According to r²SCAN, Rh4NiPt5 [P3m1] has a density ρ of 16.48 g/cm3, a mean distance to the closest neighbouring atom of 2.675 angstrom, a lattice parameter a of 2.746 angstrom, a cell length c of 22.30 angstrom and a Pt-site bond length averaged over the 12 nearest neighbours of 2.769 angstrom.

At the r²SCAN level, Sr4CdS5 [I4/mmm] shows a density ρ of 3.935 g/cm3, a mean distance to the closest neighbouring atom of 2.876 angstrom, a lattice parameter a of 4.223 angstrom, a cell length c of 29.50 angstrom and a Cd-site bond length averaged over the 6 nearest neighbours of 2.916 angstrom.

According to PBEsol, WCo4Pd4 [Cm] has a density ρ of 12.13 g/cm3, a mean distance to the closest neighbouring atom of 2.525 angstrom, a lattice parameter a of 11.30 angstrom, a lattice parameter b of 3.613 angstrom, a cell length c of 7.951 angstrom and a β (conventional cell) of 134.5 degrees.

At the r²SCAN level, Ca3FeNb2O9 [P-3m1] shows a density ρ of 4.526 g/cm3, a mean distance to the closest neighbouring atom of 2.114 angstrom, a lattice parameter a of 5.586 angstrom, a cell length c of 6.867 angstrom and a Ca-site bond length averaged over the 12 nearest neighbours of 2.797 angstrom.